First-principles data

| crystal | space group | method | volume-normalized absorption cross section of a small nanosphere in water (400–700 nm) [μm²/μm³] | volume-normalized absorption cross section of a small nanosphere in water (700–1350 nm) [μm²/μm³] |
|---|---|---|---|---|
| La6AsP5 | C2/m | r²SCAN+rVV10 | 10 | 4.7 |
| Y-Pd-Pt-Ag compound YPdPtAg | #47 | DFT-r2SCAN | 13 | 3.8 |
| TiCuGeAs | #129 | DFT-r2SCAN | 11 | 4.3 |
| Ti4SbAsN2 | #187 | DFT-r2SCAN | 16 | 4.6 |
| La-Ti-Pt-Ga compound La2TiPt3Ga4 | #115 | DFT-r2SCAN | 20 | 5.0 |
| Ca-Cu-Au compound Ca2Cu5Au5 | #47 | DFT-r2SCAN | 27 | 4.1 |
| Zn-Ga-Al compound ZnGa8Al6 | #147 | DFT-r2SCAN | 5.4 | 1.5 |
| LaYAsS | #160 | r²SCAN+rVV10 | 9.3 | 25 |